{"formula": "CsCo2S2", "sg": "I4/mmm", "case": "(100) surface, 5.6 Å film", "xc": "r2SCAN meta-GGA", "remark": "doubtful: it includes the strain energy of another functional's geometry", "surface energy per unit area [J m⁻²]": 0.67}
{"formula": "TiSiNbGe₃", "sg": "C2", "case": "(100) surface plane, 4.3 Å film", "xc": "mBEEF", "remark": "doubtful: it includes the strain energy of another functional's geometry", "surface energy per unit area [J m⁻²]": 1.24}
{"formula": "SrGa₅", "sg": "P6/mmm", "case": "(10-10) surface plane, 11.8 Å film", "xc": "GGA-PBEsol", "surface energy per unit area [J m⁻²]": 0.91}
{"formula": "Mg₂Pd₄AuBi", "sg": "R-3m", "case": "(11-20) surface plane, 11.3 Å film", "xc": "HSE06 hybrid DFT", "remark": "doubtful: it includes the strain energy of another functional's geometry", "surface energy per unit area [J m⁻²]": 0.92}
{"formula": "Cs2CaCdI6", "sg": "P-3m1", "case": "(10-10) surface, 21.4 Å film", "xc": "GGA-PBEsol", "surface energy per unit area [J m⁻²]": 0.06}
{"formula": "ZrNb₃C₃", "sg": "R3m", "case": "(11-20) surface plane, 4.7 Å film", "xc": "GGA-PBEsol", "surface energy per unit area [J m⁻²]": 3.09}
{"formula": "linzhiite (iron disilicide)", "case": "(110) surface plane, 5.7 Å film", "xc": "HSE06 hybrid DFT", "remark": "doubtful: it includes the strain energy of another functional's geometry", "surface energy per unit area [J m⁻²]": 2.32}
{"formula": "gamma′-trinickel aluminide", "sg": "Pm-3m", "case": "(311) surface plane, 5.3 Å film", "xc": "HSEsol", "remark": "doubtful: it includes the strain energy of another functional's geometry", "surface energy per unit area [J m⁻²]": 2.44}